With r2SCAN meta-GGA, we obtain for ZrTiAuN (space group Cmcm) a reflectivity for light of wavelength 450 nm of 51 %, a reflectivity for light of wavelength 550 nm of 49 %, a reflectivity for light of wavelength 633 nm of 54 % and a reflectivity for light of wavelength 650 nm of 55 %. With r2SCAN meta-GGA, we obtain for tetragonal Pd₄MgY₃ (space group P4/mmm, No. 123) a reflectivity for light of wavelength 450 nm of 34 %, a reflectivity for light of wavelength 550 nm of 52 %, a reflectivity for light of wavelength 633 nm of 70 % and a reflectivity for light of wavelength 650 nm of 72 %. Calculations on tetragonal Sn₂Ag₄Sr (space group P4₂/mnm, No. 136) with r2SCAN meta-GGA yield a reflectivity for light of wavelength 450 nm of 56 %, a reflectivity for light of wavelength 550 nm of 61 %, a reflectivity for light of wavelength 633 nm of 58 % and a reflectivity for light of wavelength 650 nm of 57 %. With r2SCAN+rVV10, we obtain for Ag4Ge2Te5 (space group R-3m) a reflectivity for light of wavelength 450 nm of 61 %, a reflectivity for light of wavelength 550 nm of 58 %, a reflectivity for light of wavelength 633 nm of 52 % and a reflectivity for light of wavelength 650 nm of 51 %. Calculations on Ni2Au2In (space group P4/mbm) with r2SCAN meta-GGA yield a reflectivity for light of wavelength 450 nm of 52 %, a reflectivity for light of wavelength 550 nm of 52 %, a reflectivity for light of wavelength 633 nm of 56 % and a reflectivity for light of wavelength 650 nm of 57 %. With r2SCAN meta-GGA, we obtain for orthorhombic Au₄Mg₄Sr₃ (space group Immm, No. 71) a reflectivity for light of wavelength 450 nm of 60 %, a reflectivity for light of wavelength 550 nm of 70 %, a reflectivity for light of wavelength 633 nm of 73 % and a reflectivity for light of wavelength 650 nm of 73 %. With r2SCAN meta-GGA, we obtain for monoclinic Al₅Ni₂Ti₄ (space group P2/m, No. 10) a reflectivity for light of wavelength 450 nm of 53 %, a reflectivity for light of wavelength 550 nm of 56 %, a reflectivity for light of wavelength 633 nm of 58 % and a reflectivity for light of wavelength 650 nm of 58 %. Calculations on tetragonal Sn₄Cu₃NiSr₂ (space group P4̄m2, No. 115) with r2SCAN meta-GGA yield a reflectivity for light of wavelength 450 nm of 44 %, a reflectivity for light of wavelength 550 nm of 44 %, a reflectivity for light of wavelength 633 nm of 60 % and a reflectivity for light of wavelength 650 nm of 62 %. Calculations on cubic Ga₁₂PdHo₄ (space group Im3̄m, No. 229) with r2SCAN meta-GGA yield a reflectivity for light of wavelength 450 nm of 65 %, a reflectivity for light of wavelength 550 nm of 61 %, a reflectivity for light of wavelength 633 nm of 62 % and a reflectivity for light of wavelength 650 nm of 62 %. With r2SCAN meta-GGA, we obtain for orthorhombic Au₇Ag₂Pd₂ (space group Immm, No. 71) a reflectivity for light of wavelength 450 nm of 53 %, a reflectivity for light of wavelength 550 nm of 59 %, a reflectivity for light of wavelength 633 nm of 61 % and a reflectivity for light of wavelength 650 nm of 61 %. With r2SCAN meta-GGA, we obtain for Hf5PtZn4 (space group P4/mmm) a reflectivity for light of wavelength 450 nm of 54 %, a reflectivity for light of wavelength 550 nm of 57 %, a reflectivity for light of wavelength 633 nm of 57 % and a reflectivity for light of wavelength 650 nm of 57 %. Calculations on tetragonal Bi₃Pd₄CaSr₂ (space group P4̄m2, No. 115) with r2SCAN+rVV10 yield a reflectivity for light of wavelength 450 nm of 39 %, a reflectivity for light of wavelength 550 nm of 41 %, a reflectivity for light of wavelength 633 nm of 50 % and a reflectivity for light of wavelength 650 nm of 50 %. With r2SCAN meta-GGA, we obtain for cubic SnAgPtPd (space group F4̄3m, No. 216) a reflectivity for light of wavelength 450 nm of 30 %, a reflectivity for light of wavelength 550 nm of 50 %, a reflectivity for light of wavelength 633 nm of 59 % and a reflectivity for light of wavelength 650 nm of 61 %. Calculations on trigonal In₂PtNi₃Y₂ (space group P3m1, No. 156) with r2SCAN meta-GGA yield a reflectivity for light of wavelength 450 nm of 47 %, a reflectivity for light of wavelength 550 nm of 54 %, a reflectivity for light of wavelength 633 nm of 56 % and a reflectivity for light of wavelength 650 nm of 57 %. Calculations on tetragonal AlCu₇Ca₂ (space group P4̄m2, No. 115) with r2SCAN meta-GGA yield a reflectivity for light of wavelength 450 nm of 61 %, a reflectivity for light of wavelength 550 nm of 69 %, a reflectivity for light of wavelength 633 nm of 79 % and a reflectivity for light of wavelength 650 nm of 80 %. With r2SCAN meta-GGA, we obtain for Hf2NbBi (space group P4/mmm) a reflectivity for light of wavelength 450 nm of 48 %, a reflectivity for light of wavelength 550 nm of 49 %, a reflectivity for light of wavelength 633 nm of 52 % and a reflectivity for light of wavelength 650 nm of 52 %. With r2SCAN meta-GGA, we obtain for tetragonal GaRh₄Sc₅ (space group P4/mmm, No. 123) a reflectivity for light of wavelength 450 nm of 38 %, a reflectivity for light of wavelength 550 nm of 43 %, a reflectivity for light of wavelength 633 nm of 54 % and a reflectivity for light of wavelength 650 nm of 56 %. With r2SCAN meta-GGA, we obtain for Pd6Ga2B (space group Fm-3m) a reflectivity for light of wavelength 450 nm of 54 %, a reflectivity for light of wavelength 550 nm of 67 %, a reflectivity for light of wavelength 633 nm of 70 % and a reflectivity for light of wavelength 650 nm of 69 %. Calculations on hexagonal V₂Nb₃Si₃ (space group P6₃/mcm, No. 193) with r2SCAN meta-GGA yield a reflectivity for light of wavelength 450 nm of 50 %, a reflectivity for light of wavelength 550 nm of 51 %, a reflectivity for light of wavelength 633 nm of 56 % and a reflectivity for light of wavelength 650 nm of 56 %. With r2SCAN meta-GGA, we obtain for hexagonal GaAuSc (space group P6̄2m, No. 189) a reflectivity for light of wavelength 450 nm of 50 %, a reflectivity for light of wavelength 550 nm of 53 %, a reflectivity for light of wavelength 633 nm of 55 % and a reflectivity for light of wavelength 650 nm of 55 %. With r2SCAN meta-GGA, we obtain for tetragonal NiMn₂Cr (space group P4/mmm, No. 123) a reflectivity for light of wavelength 450 nm of 46 %, a reflectivity for light of wavelength 550 nm of 43 %, a reflectivity for light of wavelength 633 nm of 45 % and a reflectivity for light of wavelength 650 nm of 46 %. Calculations on Ti5Ir4Cu (space group P4/mmm) with r2SCAN meta-GGA yield a reflectivity for light of wavelength 450 nm of 46 %, a reflectivity for light of wavelength 550 nm of 43 %, a reflectivity for light of wavelength 633 nm of 39 % and a reflectivity for light of wavelength 650 nm of 39 %. With r2SCAN meta-GGA, we obtain for Sc5IrAg4 (space group P4/mmm) a reflectivity for light of wavelength 450 nm of 35 %, a reflectivity for light of wavelength 550 nm of 34 %, a reflectivity for light of wavelength 633 nm of 47 % and a reflectivity for light of wavelength 650 nm of 49 %. With r2SCAN meta-GGA, we obtain for tetragonal Sn₄Ir₃MgLa₂ (space group P4̄m2, No. 115) a reflectivity for light of wavelength 450 nm of 39 %, a reflectivity for light of wavelength 550 nm of 44 %, a reflectivity for light of wavelength 633 nm of 45 % and a reflectivity for light of wavelength 650 nm of 46 %.